1. the gas-phase dissociative electron attachment e⁻ + GeH2(OH)2 → GeH(OH)2 + H⁻: ωB97M-V//ωB97X-D3(BJ) (remark: not checked against measurements) reaction threshold energy from thermochemistry at 0 K 2.70 eV